| Crystal | Space group | System | Theory | Remark | Result |
|---|---|---|---|---|---|
| Cd2Zn3S5 | Cm | - | HSE06@PBE | - | calculated max. energy gap near E_F 2.255 eV; calculated energy separation between the highest filled and lowest empty states 2.255 eV |
| Zn2CdHg3Te6 | Cm | - | Stillinger-Weber (force field) | - | cell volume per atom 31.9 Å³ per atom |
| potassium tetrachloroaurate | P21/c | Pt dopant on an Au site (site 2 of 2), substitution level 1/4 | LAK | - | net spin magnetic moment per cell 1 μ_B; maximum local spin moment 0.633 μ_B |
| W2MoS6 | Cm | 2D sheet, layer count 2 | PBE+D3(BJ) | doubtful | electron affinity (EA) 4.01 eV |
| TiSb2 | I4/mcm | neutral Ti interstitial, 24-atom cell | DFT (PBEsol) | - | average DOS within approximately ±0.4 eV of the Fermi level 0.590 states/eV per atom |
| Ca2Cl3Br(11-20) surface | P-6m2 | 9.4 Å thick film | DFT (PBEsol) | - | electron affinity (EA) 2.00 eV |
| rhombohedral aluminum carbide(11-20) surface | - | 5.0 Å thick film | B3LYP | - | electron affinity (EA) 3.71 eV |
| NbWTi2O8 | Cm | - | PET-MAD-S 1.6 (machine-learned potential) | - | cell volume per atom 12.4 Å³ per atom |